Nb2MoSb2AsTe4 (I-42m)
functional: r2SCAN+rVV10
density: 8.15 g/cm³
energy above competing phases: 109 meV/atom
cohesive energy: 4.14 eV/atom

Br1 Cu1 Te1 (P4$_{1}$22)
functional: optB86b-vdW
density: 5.57 g/cm³
energy above competing phases: 14 meV/atom

BiV3O9 (C2221)
functional: r2SCAN meta-GGA
density: 4.22 g/cm³
energy above competing phases: 45 meV/atom
cohesive energy: 5.49 eV/atom

TiRe3Ru2B9 (P-62m)
functional: r2SCAN meta-GGA
density: 10.36 g/cm³
cohesive energy: 6.73 eV/atom
states at Fermi level: 0.444 per eV per atom